crystal & symmetry & case & theory & remark & result \\
\hline
Sc4Pb2C & I4/mmm & - & DFT (r2SCAN) & - & shear modulus μ 50 GPa; tensile modulus 125 GPa \\
Ca7SiN6 & Pbcn & - & DFT (r2SCAN) & - & formation energy per atom -1.16 eV per atom \\
SnGeTe2 & Pm & start: HSE06 & GW (G0W0 from HSE06) & - & calculated energy gap 0.33 eV \\
Mg2InSbN4 & Pmn2_1 & point defect Al_i & DFT (r2SCAN) & may include the filling of a band & single-Al insertion potential -0.78 V \\
AgGa15Ge4Sb8Te4(311) surface & Cm & - & r²SCAN+rVV10 & - & surface formation energy 0.69 J m-2 \\
Nb3Co3C & Fd-3m & - & DFT (r2SCAN) & - & volume per atom 13.1 A^3/atom \\
LuNi4B(20-21) surface & P6/mmm & non-spin-polarized & DFT (r2SCAN) & - & surface formation energy 2.31 J m-2 \\
η-W3Fe3N(111) surface & - & - & DFT (r2SCAN) & - & surface formation energy 2.54 J m-2 \\
Bi4O7 & P-1 & - & hybrid DFT (HSE06) & - & net spin moment 0.00 Bohr magnetons per atom \\
Mg2InPN4 & Pc & point defect Va_N⁰, N-rich growth conditions & DFT (r2SCAN) & - & E_form 3.34 eV \\
La2Sn2O7 & Fd-3m & - & hybrid DFT (HSE06) & - & HSE06 minimum same-k energy spacing from the lowest conduction band to the next near the conduction band minimum (up to 5 eV) 1.83 eV \\
Pb8Zr7MoO24 & Pm-3m & - & r²SCANh & - & net spin moment 0.00 Bohr magnetons per atom \\
Hf2ZnN & Cmcm & - & hybrid DFT (HSE06) & - & calculated energy gap 0.00 eV \\
BaSr3O4 & Pm-3m & point defect N_O & r²SCAN, against HSE06's band edges & - & donor transition level below the conduction band minimum 3.28 eV; depth of the deepest nitrogen defect level 1.45 eV; acceptor ionization energy 2.48 eV \\
CaAs2P & P-1 & - & DFT (r2SCAN) & - & volume per atom 22.4 A^3/atom \\
Heusler Co2FeGe & Fm-3m & (110) surface & DFT (r2SCAN) & - & WF 4.74 eV \\